{"formula": "Br4Fr2I2Nb", "sg": "I4/mmm", "xc": "r²SCAN+rVV10", "site moments (Nb) [μB]": 0.68}
{"formula": "ordered Ba0.5Ca0.5ZrO3", "sg": "Imm2", "xc": "r2SCAN meta-GGA", "mean Bader basin volume (Ba) [Å³]": 21.5, "mean Bader basin volume (Ca) [Å³]": 12.8, "mean Bader basin volume (Zr) [Å³]": 10.0, "mean Bader basin volume (O) [Å³]": 14.2}